Q: What does r2SCAN+rVV10 give for a surface Si atom (bonded to 3 N, and to O of the adsorbate; 0.3 Å below the adsorbate-free surface's top heavy atom) beside intact adsorbed acetylacetone (enol) on clean β-Si3N4(0001) slab (coverage 0.67 per nm²) (remark: the surface is metastable, as it has a lower form; at best metastable, as a reacted form is lower)?
A: The shortest Si–N bond length is 1.71 angstrom, the d_max(Si–N) is 1.77 angstrom and the bond length between surface Si and adsorbate O is 1.70 angstrom.